We ran GGA-PBEsol on CsK2Pd4Sn2 in Fmm2 and found that its E_form is -0.3 eV per atom.
When SrCaTb2Co2Ru2Si4 in P2221 is calculated with r²SCAN (remark: 4f moments left out), the maximum local magnetic moment is 0.13 μ_B, the saturation magnetization is 0.03 T, the Fermi-level spin polarization magnitude is 8 % and the energy of the lowest non-ferromagnetic order relative to the ferromagnetic state is 7.2 meV per magnetic atom.
We ran GGA-PBEsol on CsTi4Ta6In4 in P4/mmm, no. 123 and found that its calculated electronic band gap is 0.0 eV.
When K2Li3MnO4 in P-1, no. 2 is calculated with r2SCAN+U, the E_form is -1.9 eV per atom.
We ran r²SCAN on Zr3O in R32 and found that its density is 6.69 g/cm3, its energy above the lowest-energy combination of other phases is -12 meV/atom, its energy of cohesion is 6.50 eV per atom and its density of states at the Fermi level is 0.37 per eV per atom.
When a Cr5Ge3(100) slab in Cc, no. 9 is calculated with r²SCAN, the γ_surf is 1.4 J m⁻².
When the (100) surface of Li2CuVS4 in I-42m is calculated with r²SCAN, the γ_surf is 0.3 J m⁻².
We ran TASK on hexagonal indium nitride and found that its calculated difference between the minimum direct gap and the fundamental gap with the TASK functional is 0.00 eV.